DFT results

La₂Pt₈Ge (Amm2, no. 38) | r²SCAN | cell volume per atom: 19.0 A^3/atom
La₃Mg₂Al (P-3m1, no. 164) | r²SCAN | La-5d N(EF) per eV per La atom: 1.34 | La-4f N(EF) per eV per La atom: 0.13 | Al-3p N(EF) per eV per Al atom: 0.55